Simulation summary

At the r²SCAN+rVV10 shifted to the HSE06 gap level, Tl2ZrI2Br4 (C2/m) shows a RI at 589 nm (along b) of 2.37, a 589 nm refractive index for polarization 25° off the c-axis of 2.38 and a refractive index at 589 nm for light polarized at 59° to a of 2.41.
According to r²SCAN+rVV10 shifted to the HSE06 gap, monoclinic rubidium chromium tin sulfide RbCrSnS₄ (No. 6) has a n(589 nm, E ⊥ ab) of 2.34, a RI at 589 nm (along b) of 2.72 and a refractive index along the a axis at 589 nm of 2.75.